Task: estimate the PBEsol result for PbP2O6 (C2/m).
Answer: hole mass (harmonic mean over directions) 2.081 m_e

Task: estimate the BEEF-vdW result for ordered Mg$_{0.5}$Cd$_{0.5}$SnP$_2$ (I$\bar{4}$).
Answer: hole mass (harmonic mean over directions) 0.211 m_e

Task: estimate the r²SCAN+rVV10 result for LuHBrI (P6$_3$mc).
Answer: hole mass (harmonic mean over directions) 0.853 m_e

Q: What does r2SCAN give for TaBa$_2$RbO$_5$ (Immm) (remark: doubtful)?
A: The hole mass (harmonic mean over directions) is 3.416 m_e.

Task: estimate the r2SCAN result for CuKS (Cmcm) (remark: doubtful).
Answer: hole mass (harmonic mean over directions) 0.996 m_e

Q: What does LDA give for Bi$_3$YO$_2$S$_4$ (Cm)?
A: The hole mass (harmonic mean over directions) is 0.699 m_e.

Task: estimate the PBEsol result for In$_2$Cd$_3$Zn$_2$S$_8$ (F222).
Answer: hole mass (harmonic mean over directions) 0.451 m_e, shear modulus (Hill average) 20.34 GPa, Young's modulus (Hill average) 53.77 GPa, highest zone-centre vibration of the computed cell 321.4 cm⁻¹, energy of mixing from Zn5In2S8 and Cd5In2S8 in the I-4m2 structure 6.393 meV/atom and Poisson's ratio (Hill average) 0.322

Q: What does r²SCAN+D3(BJ)-ATM give for ordered NaCuS$_{0.5}$Se$_{0.5}$ (Amm2) (remark: doubtful)?
A: The hole mass (harmonic mean over directions) is 0.963 m_e.